Simulation summary

## Ta2NbN3 [P-6], +1% biaxial strain in the (10-10) plane
PBEsol results
strain energy E_s: 4.121 meV per atom
average in-plane normal stress (+ tensile, − compressive): 6.214 GPa

## Co8Mo2NbTi [P3m1, #156]
SevenNet-l3i5 (machine-learned potential) results
volume: 12.3 Å³/atom

## BaCaGe2O6 [P4/mmm, #123]
rigid-ion Morse (force field) results
shear modulus (VRH average): 102.8 GPa
VRH Young's modulus: 262.8 GPa
second-order elastic constant C11: 279.6 GPa
second-order elastic constant C12: 171.2 GPa
second-order elastic constant C13: 155.0 GPa
second-order elastic constant C33: 261.2 GPa

## In6SSe2Te6, atomically thin sheet, constrained to the Sb6SSe2Te6 lattice
PBE+D3(BJ) results
remark: doubtful
work function: 5.34 eV

## WO3 [Pm-3m], -1% uniaxial strain along [110]
PBE results
strain energy E_s: 1.017 meV per atom
uniaxial stress σ (positive in tension): -2.276 GPa

## MoS6W [Amm2, #38], (001)-plane biaxial strain: +4.5%
rVV10 results
lattice parameter a: 4.860 angstrom
b: 4.574 angstrom
c-axis length: 16.33 angstrom
density ρ: 4.318 g cm⁻³
average nearest-neighbor distance: 2.277 angstrom
minimum distance from W to its nearest neighbors: 2.143 angstrom

## MgO2Zn [P3m1, #156], ε_[11-20] = -0.75%, uniaxial
rigid-ion Morse (force field) results
volume: 11.8 Å³/atom

## Fe3In2 [R-3m, #166], (0001)-plane biaxial strain: +0.5%
PBEsol results
magnetization M: 1.17 μB/atom

## CaO6Ru2Sr [I-42m, #121]
PBEsol results
volume: 11.6 Å³/atom

## CGa2S [P3m1, #156]
PBE results
remark: doubtful
volume: 16.9 Å³/atom

## rock-salt CNb [Fm-3m, #225]
PBE results
K_0: 302 GPa
experiment: bulk modulus 300 GPa (ultrasonic)

## LuAg2GaO4 [P-1], C2/m order
MACE-MPA-0 (machine-learned potential) results
volume: 14.1 Å³/atom

## AgCl6K2Lu [Fm-3m, #225]
LDA results
volume: 26.4 Å³/atom

## Fe2IrNi [P4/mmm, #123]
PBEsol results
remark: doubtful: it includes the strain energy of another functional's geometry
enthalpy of formation: 0.08 eV per atom

## Al6CuNi [P-6m2, #187], at a pressure of 6 GPa
LDA results
volumetric change: -5.111 %

## GaSe4Ta [Cmmm, #65]
vdW-DF results
density of states within about 0.2 eV of the Fermi energy: 0.187 states/eV per atom

## N6TiZr5 [P-6m2, #187]
r²SCAN results
volume: 11.7 Å³/atom

## HfS8Ta2Zr [P2/m, #10]
PBE+D3(BJ) results
lattice parameter a: 6.009 angstrom
b: 3.447 angstrom
c-axis length: 11.50 angstrom
density ρ: 6.193 g cm⁻³
average nearest-neighbor distance: 2.482 angstrom
conventional-cell β: 90.13 deg

## AlBN2 [P3m1, #156]
PBE results
calculated bandgap: 4.22 eV

## AlCMn3 [Pm-3m, #221], non-spin-polarized
PBEsol results
density of states within about 0.4 eV of the Fermi energy: 1.535 states/eV per atom
E − E_FM (FM-initialized reference): 123.3 meV per Mn atom

## In2GaAlN4 [P3m1], +0.8% biaxial strain in the (0001) plane
GFN1-xTB (tight binding) results
strain energy E_s: 0.730 meV per atom
average in-plane normal stress (+ tensile, − compressive): 1.223 GPa

## HfMgO6SrTi [Pmm2, #25]
PBEsol results
volume: 13.0 Å³/atom

## O6SnSr2Ti [P4/mmm, #123]
PBEsol+U results
calculated bandgap: 2.40 eV

## BaCaHf2O6 [Imm2, #44]
MACE-MPA-0 (machine-learned potential) results
remark: without LO-TO splitting
top zone-centre optical mode: 764 cm⁻¹